* Cu2Sn3GeTe6 (C2/m): LDA density of states within about 0.4 eV of the Fermi energy 0.385 states/eV per atom
* Ni5Al (P4/mmm): GGA-PBEsol formation energy per atom -0.2 eV/atom
* Ag3Cu3Al (R3m): EAM (force field) V/N 15 Å³ per atom
* Cu3AsCl3 (Pm): PET-OMAD-S (machine-learned potential) compression modulus 27 GPa
* B19 WIr, +2.4% [001] uniaxial strain: PET-OMAD-S (machine-learned potential) strain energy per atom 11.64 meV per atom, uniaxial stress (+ tensile, − compressive) 10.48 GPa
* Cd2Zn6SeSTe6 (Cm): GGA-PBEsol hole effective mass (harmonic mean over directions) 0.185 m_e
* HfTaV2O6 (R3): r²SCAN (remark: not the ground state) magnetic moment 0.5 μB/atom
* ZnHg3S4 (R3m): PET-OMAD-S (machine-learned potential) V/N 24 Å³ per atom
* Au8In (I4/mmm): r²SCAN (remark: doubtful) density of states within about 0.2 eV of the Fermi energy 0.314 states/eV per atom
* NaHg2GaS4 (I-42m), biaxial ε_∥ = +0.75%, (001) plane: r²SCAN hole effective mass (harmonic mean over directions) 0.400 m_e, strain energy per atom 0.340 meV per atom, direction-averaged in-plane stress σ_ip (positive for tension) 0.269 GPa
* YZrNO2 (I212121): DD-PBE0 computed band-gap energy 3.5 eV
* EuCoRh4P2 (Immm): PET-OMat-S (machine-learned potential) compression modulus 164 GPa
* manganese diselenide (P-3m1), parallel spin configuration: MGGAC largest on-site spin moment 3.391 Bohr magnetons [observed: MnSe2 (cubic, Pa-3): ordered moment = 5 μB (for Mn, 4.2 K)]
* O3-lithium chromium oxide, uniaxial [0001] strain of +1.6%, laterally clamped: GGA-PBEsol (remark: not the ground state) lowest zone-centre optic mode frequency (negative when imaginary) 210.5 1/cm
* W2MoSe6 (P-6m2), biaxial ε_∥ = -0.75%, (0001) plane: PET-MAD-S 1.6+D3(BJ) (machine-learned potential) V/N 21 Å³ per atom
* Ti4PbSiN2 (P2/m): PET-OMAD-S (machine-learned potential) lowest zone-centre optic mode frequency (negative when imaginary) 41.32 1/cm